trigonal RbCuGa2Br8 in P-3 | r2SCAN + SOC | VB spin splitting: 0.00 meV | spin-splitting parameter α of the valence band: 0.00 eV Å | CB spin splitting: 0.00 meV | conduction-band spin-splitting coefficient α: 0.00 eV Å
orthorhombic Ba3SiN3H in Cmce | r2SCAN + SOC | VB spin splitting: 0.00 meV | spin-splitting parameter α of the valence band: 0.00 eV Å | CB spin splitting: 0.00 meV | conduction-band spin-splitting coefficient α: 0.00 eV Å
tetragonal Ru2Si3 | r2SCAN + SOC | VB spin splitting: 0.00 meV | CB spin splitting: 0.00 meV
monoclinic Ca2ZnN2 in C2/m | r2SCAN + SOC | VB spin splitting: 0.00 meV | spin-splitting parameter α of the valence band: 0.00 eV Å | CB spin splitting: 0.00 meV | conduction-band spin-splitting coefficient α: 0.00 eV Å